With r²SCAN, we obtain for Bi on Hf's site in monoclinic HfO2 (P21/c) (charge -1) (remark: such values missed their lab check, which had only other elements; the frozen core may make Hf's shifts 10 to 20% too large) a Hf 4f binding energy shift relative to defect-free bulk in the initial-state approximation (single atom 3.3 Å from the defect centre) of -0.23 eV, an initial-state Hf 4f core-level binding energy shift relative to the pristine crystal, averaged over 3 atoms at 3.5 Å from the defect center (lower value of 2 inequivalent site types at that distance) of -0.24 eV, an initial-state ΔEB(Hf 4f) w.r.t. perfect crystal (avg. of 2 atoms at r = 3.5 Å from defect center, higher-valued of 2 site types at this r) of -0.20 eV, a Hf 4f binding energy shift relative to defect-free bulk in the initial-state approximation (single atom 3.6 Å from the defect centre) of -0.22 eV and a Hf 4f binding energy shift relative to defect-free bulk in the initial-state approximation (single atom 3.9 Å from the defect centre) of -0.27 eV.